At the r2SCAN level, La2O2Se in I4/mmm shows a shear modulus of 28 GPa and a Young modulus of 75 GPa.
According to TASK, silver aluminate in P6_3/mmc, no. 194 has an excess of the minimum direct energy gap over Eg (DFT, TASK functional) of 1.09 eV.